Simulation summary

| formula | symmetry | system | theory | remark | result |
|---|---|---|---|---|---|
| Si2Cl6 on clean AlN(10-10) | - | coverage 1.08 × 10¹⁴ cm⁻², molecular state | ωB97M-V//r2SCAN+rVV10 | not checked against measurements; at best metastable, as a reacted form is lower in r2SCAN+rVV10 | ΔE_ads (negative means binding) -1.26 eV |
| a bilayer of boron phosphide on MoSSe (S-Mo-Se from the bottom) in AbA Ab stacking | - | sites lettered from the bottom, anions in capitals, strained to a common lattice | r2SCAN+rVV10 | not checked against measurements | energy vs. the AbA Bc stacking 45.72 meV per unit cell; vertical separation between the closest atomic planes of neighboring layers 3.795 Å; Δφ (electrostatic potential in vacuum, above minus below) 830.4 mV |
| ordered Hf0.5Zr0.5O2 | No. 7 | Mg_{Hf}–W_{Hf} complex, polar orthorhombic phase, Hf and Zr in alternate (001) planes, charge -1, spin 1/2, about C1 symmetry, nucleus: O with 1 W at 2.06 Å, 2 Zr at 2.17 to 2.30 Å and 1 Hf at 2.29 Å, 2.06 Å from the atom with the most spin | DD-PBE0 on HSE06 geometries | - | ¹⁷O hyperfine coupling (A_xx + A_yy + A_zz)/3 0.38 MHz; uniaxial hyperfine constant b of the oxygen-17 nucleus (A∥ = a + 2b) -4.95 MHz; ¹⁷O quadrupolar coupling constant C_Q -2.09 MHz; N↑ − N↓ in the atom's Voronoi cell 0.040 electrons |
| α-cristobalite SiO2 (101) with a trimethylsiloxy grafting density of 2.4 nm⁻² and a surface OH density of 2.4 nm⁻² | - | C atom (in a molecule with no bond to the surface; bonded to 2 H and 2 C) of intact adsorbed EtCOOH, surface coverage 0.61 nm⁻² | HSE06 ΔSCF on r2SCAN+rVV10 geometries | not checked against measurements; one of several forms of this termination; at best metastable, as a reacted form is lower | core-level C 1s binding-energy shift (relative to C bonded to 2 H and 2 C in gaseous EtCOOH) -0.98 eV |
| monoclinic ZrO2 | P21/c | Mn on Zr's site, charge +1, spin 2, about C1 symmetry, nucleus: O with 1 Mn at 1.89 Å and 3 Zr at 2.19 to 2.32 Å, 1.89 Å from the atom with the most spin | DD-PBE0 on HSE06 geometries | - | ¹⁷O hyperfine coupling (A_xx + A_yy + A_zz)/3 2.09 MHz; uniaxial hyperfine constant b of the oxygen-17 nucleus (A∥ = a + 2b) 3.03 MHz; ¹⁷O quadrupolar coupling constant C_Q -4.66 MHz; N↑ − N↓ in the atom's Voronoi cell -0.017 electrons |
| interstitial Cl in amorphous In-Ga-Zn oxide (In:Ga:Zn = 10:1:1) | - | mean over sites | DFT-HSE06 | a learned potential made the glass; not checked against measurements; a lower hop is often missed; one hop doesn't show how mobile it is | lowest single-hop migration barrier of Cl, charge -1 1.89 eV |
| amorphous HfO2 with an OH surface density of 6.7 per nm² | - | one impact of a neutral 25 eV Ar atom, normal incidence, impact parameters 1.81 Å to H (0.8 Å deep) and 1.95 Å to O (1.2 Å deep), slab at 0 K, depth measured from the topmost host atom, positive inward | r2SCAN molecular dynamics | one trajectory, not a mean; a learned potential made the glass | distance from the impinging particle to its closest neighbor after 1.2 fs of simulation time 2.98 Å; distance from the impinging particle to its closest neighbor after 7.1 fs of simulation time 2.50 Å; distance from the impinging particle to its closest neighbor after 13 fs of simulation time 2.14 Å; distance from the impinging particle to its closest neighbor after 19 fs of simulation time 2.04 Å; distance from the impinging particle to its closest neighbor after 25.1 fs of simulation time 2.20 Å; distance from the impinging particle to its closest neighbor after 31.2 fs of simulation time 2.28 Å |
| Ge4Se3S | P-1 | Sn on S's site, an ordered alloy | DFT-HSE06 | - | minimum Sn–Ge interatomic distance in charge state -1 2.69 Å; displacement of Sn from the lattice site in charge state -1 0.21 Å; minimum Sn–Ge interatomic distance in charge state -2 2.67 Å; displacement of Sn from the lattice site in charge state -2 0.15 Å |